Crystal, System, Functional, "Entropy minus the summed entropies of the isolated reactants, all at 1 bar and 298 K [J/(mol K)]", Σq_Hirshfeld (atoms of reactant 1) [e]
product complex of the gas-phase reaction WF6 + Si(OH)(OSiH3)3 → W(OSi(OSiH3)3)F5 + HF, singlet; second reactant: a molecular model of a lone silanol; surface modeled: silica, ωB97X-D3(BJ), -171.4, -0.06